Calculated properties

SnAgPd in P4mm, at 4 GPa | r²SCAN | near-Fermi-level density of states (DOS, window half-width ≈ 0.2 eV): 0.279 states/eV per atom
Al$_{3}$Cu$_{2}$Ir in P$\bar{3}$m1 | LDA (VWN) | near-Fermi-level density of states (DOS, window half-width ≈ 0.2 eV): 0.268 states/eV per atom
TaZr$_{5}$ in P$\bar{6}$2m, lattice fixed to that of Ti$_{5}$Ta | GGA-PBEsol | near-Fermi-level density of states (DOS, window half-width ≈ 0.2 eV): 1.159 states/eV per atom
tungsten digermanide (WGe$_{2}$) in Fddd, lattice fixed to that of TiGe$_{2}$ | LDA | near-Fermi-level density of states (DOS, window half-width ≈ 0.2 eV): 0.425 states/eV per atom
BiCdSeS in R3m | r²SCAN | near-Fermi-level density of states (DOS, window half-width ≈ 0.2 eV): 0.546 states/eV per atom
GaCuPd$_{2}$ in P4/mmm, ε$_{biax}$ = +1.6% in the (001) plane, all other strains zero | HISS | near-Fermi-level density of states (DOS, window half-width ≈ 0.2 eV): 0.149 states/eV per atom | strain energy per atom: 7.483 meV per atom | mean in-plane stress σ$_{∥}$ (positive = tensile): 5.176 GPa
Au$_{6}$PdTi in C2/m, -1% strain applied along the [100] axis | r²SCAN | near-Fermi-level density of states (DOS, window half-width ≈ 0.2 eV): 0.549 states/eV per atom | strain energy per atom: 0.437 meV per atom | applied uniaxial stress (σ > 0 for tension): -0.825 GPa
fcc nickel | GGA-PBEsol | near-Fermi-level density of states (DOS, window half-width ≈ 0.2 eV): 1.666 states/eV per atom | average band velocity magnitude at E$_{F}$: 2.832 10⁵ m/s | near-E$_{F}$ spin polarization: -80.31 % | polycrystalline shear modulus in the Voigt-Reuss-Hill approximation: 107.5 GPa | E$_{Hill}$: 278.4 GPa | elastic modulus C$_{11}$: 315.2 GPa; vs experiment: shear modulus 78.5 GPa (293 K), Young's modulus 207 GPa (bulk), C11 261 GPa